Simulation summary

We ran r2SCAN+rVV10 on HfCl4 adsorbed on a full inhibitor layer of CF3C2H4SH (bound by CF3C2H4SH + OH* → C3H4SF3* + H2O; 3.3 per nm²), less one molecule per cell, on amorphous HfO2 film surface with an areal OH density of 6.7/nm² (1.19 nm² supercell) (remark: not checked against measurements; one patch of a glass that a learned potential made) and found that its molecular adsorption energy (negative if bound) is -1.57 eV.

When the reaction O-H* + Ir(MeCp)(chd) → O-Ir(chd)* + MeCpH (Ir(MeCp)(chd) = (1,3-cyclohexadiene)(methylcyclopentadienyl)iridium) at a full inhibitor layer of (dimethylamino)trimethylsilane (bound by SiMe3(NMe2) + H* → SiC3H9* + C2H7N; 2.8 per nm²) on amorphous SiO2 film surface with an areal OH density of 4.1/nm² (1.45 nm² surface unit cell, gas-phase pressure of 10 Pa) is calculated with transition-state theory on optB88-vdW//r2SCAN+rVV10 (remark: not checked against measurements; from a constrained structure, not a true saddle; one patch of a glass that a learned potential made; the slab has a lower form; with estimated vibrations), the Ea(from adsorbed state, 250 °C) in the Arrhenius rate law is 3.80 eV, the log10 of the first-order rate constant for reaction of the adsorbed species, in s⁻¹, at 250 °C is -23.0 and the log10 of the fraction of impinging molecules that react at 250 °C is -34.3.

We ran rev-vdW-DF2//r2SCAN+rVV10 on the reaction ZrCp(NMe2)3 → Zr(C5H5)(NMe2)2* + NMe2* (ZrCp(NMe2)3 = (cyclopentadienyl)tris(dimethylamido)zirconium) on bare (100) face of TiN (1.16 nm² supercell) (remark: not checked against measurements) and found that its reaction energy to the adsorbed products, relative to the separated reactants is -2.38 eV.

We ran r2SCAN+rVV10 on bis(cyclopentadienyl)dimethylhafnium adsorbed on a full inhibitor layer of 3-hexyne (bound by hexyne → C6H9* + ½ H2; 3.2 per nm²), less one molecule per cell, on clean ruthenium (0001) surface (1.57 nm² supercell) and found that its minimum Hf(molecule)–H(inhibitor) distance is 3.41 Å, its h(Hf) of the precursor above the uppermost heavy atom of the unperturbed layer is 3.2 Å and its Bader charge of the adsorbate is 0.00 e.